## the reaction CH3NHCH2CH2N(CH3)CH3* → CH3N(CH3)CH2CH2NCH3* + H* on Al-terminated NiAl(100)
harmonic transition-state theory on r²SCAN+rVV10//rev-vdW-DF2 results
remark: the same calculation in rev-vdW-DF2 missed its lab check on barriers
log10 k_fwd (s⁻¹) at 200 °C: 7.3
log10 k_fwd (s⁻¹) at 300 °C: 8.5
log10 k_fwd (s⁻¹) at 400 °C: 9.3
log10 kb (s⁻¹ per site, unit coverages) at 300 °C: 0.0
log₁₀ of the surface reaction probability per collision from the gas phase at 300 °C: 0.0

## tetragonal tantalum trialuminide (TaAl3) (I4/mmm), D0₂₂, (001)[110] shear, other stress components relaxed
r²SCAN results
remark: not checked against measurements; approximate; only a few wavevectors were tested
critical true stress σc (phonon instability occurs first): 17.4 GPa
engineering shear strain γ at first instability: 20.0 %

## amorphous indium-zinc oxide (1:2 In:Zn), O atom (neighbours Zn at 1.92 Å (which has 4 O), Zn at 1.98 Å (5 O), In at 2.07 Å (6 O)), no defects, quench #3, broadening = 1 eV, energy calibrated to expt. ZnO peak
r²SCAN with half a core hole results
remark: such values missed their lab check; a learned potential made the glass
X-ray absorption onset E_onset at the O K edge (0.25 Mb criterion): 531.48 eV
O K-edge XAS intensity-weighted average energy (IWAE, 528–548 eV): 538.55 eV
1st peak energy in O K-XANES (of 3 peaks): 533.6 eV
O K-edge absorption peak energy (2nd of 3 peaks): 538.6 eV
O K-edge XAS peak energy E_peak (3rd of 3): 544.0 eV

## AlH2* → AlH* + H* on Al/Ru-terminated RuAl(110)
RPBE//rev-vdW-DF2 results
Ea from the adsorbed reactant: 0.07 eV

## the gas-phase dissociation ScH(NMe2)2⁺ → Sc(NMe2)2 + H⁺
ωB97M-V//ωB97X-D3(BJ) results
remark: not checked against measurements
reaction energy for dissociation at 0 K: 9.30 eV

## Si0.5Ge0.5(100)-(2×1):H (one H per dimer atom), etch step (*Ge)(*Si)SiH2 → the surface without it + SiH2(g) (SiH2 leaving; once the site has reacted with 1 H2), at the Si that starts bonded to H at 1.49, H at 1.49, Si at 2.35 and Ge at 2.39 Å, whose 2.39 Å bond breaks, whose 2.35 Å bond breaks, 1.22 nm² cell
r²SCAN+rVV10 results
remark: one random arrangement of the alloy
ZPE correction to the reaction energy, separated products: -0.19 eV

## cubic InAl3P4 (P-43m), Mo interstitial defect, ordered phase of the alloy
HSE results
remark: a lower state may be missing; this method missed its lab check on levels
zero-phonon line (ZPL) for hole capture at q = 0: 1.27 eV
Franck–Condon shift for hole capture at charge 0: 0.17 eV
average vibrational quantum for hole capture by a center of charge 0: 42 meV
lower limit of the Huang-Rhys parameter for hole capture at q = 0: 4.2
ΔEb (classical, nonradiative hole capture, q = 0): 1.72 eV
free-to-bound emission peak (radiative hole capture, initial q = 0): 1.09 eV

## the gas-phase oxidative addition RhCl(PF3) + HCl → RhHCl2(PF3)
ωB97M-V//ωB97X-D3(BJ) results
remark: this method missed its lab check on transition metals' reaction enthalpies
Gibbs free energy of reaction at 300 °C and 1 bar: -19.3 kJ mol⁻¹
Gibbs free energy of reaction at 400 °C and 1 bar: -4.2 kJ mol⁻¹

## vertically stacked bilayer of PtSSe over HfS2 (PtSSe ordered Se-Pt-S from below) in AbC AbC stacking, registry given bottom first, anions in caps, strained to a shared lattice constant a
rev-vdW-DF2 with spin-orbit coupling results
remark: not checked against measurements
calculated band gap: 0.38 eV

## P42/nmc tetragonal Hf0.5Zr0.5O2, Cr on 12.5% of cation sites, compensating O vacancies on 3.12% of O sites, fully relaxed, single Hf14Zr14Cr4O62 SQS
r²SCAN results
remark: the same calculation in r2SCAN+rVV10 missed its lab check; the tetragonal cell is distorted, and is tetragonal only on average
energy difference from the polar Pca2_1 phase, E − E(Pca2_1): 20.6 meV per formula unit

## tetragonal P4mm PbZr0.5Ti0.5O3(001) ferroelectric capacitor with V(001) electrodes under short-circuit boundary conditions, 16 cation planes thick, ending in (Zr,Ti)O2 below and PbO above, ordered alloy, bcc V strained to fit the film, single domain, polarized toward the top interface, planes counted from the interface that the polarization points away from
r²SCAN+rVV10 results
remark: not checked against measurements; the electrode is strained by up to 5.3%
cation ⟨q_Bader⟩ in cation layer 13: 2.45 e
cation ⟨q_Bader⟩ in cation layer 14: 1.39 e
cation ⟨q_Bader⟩ in cation layer 15: 2.45 e
cation ⟨q_Bader⟩ in cation layer 16: 0.47 e

## copper-doped CdTe (F-43m) with a dopant concentration of 4.5×10²⁰ atoms/cm³ (3.12% of the cadmium replaced), periodically repeated neutral impurity, at the pure host's r2SCAN+rVV10 lattice constants, SOC not included
LAK on r²SCAN geometries results
remark: not checked against measurements
mean energy of the minority-spin Cu d level in the valence band (above the valence band edge): -0.25 eV
bottom of the minority-spin Cu d level in the valence band (above the valence band edge): -0.52 eV
top of the minority-spin Cu d level in the valence band (above the valence band edge): -0.130 eV
filling of the minority-spin Cu d level in the valence band: 96 %
share on Cu of the minority-spin Cu d level in the valence band: 31 %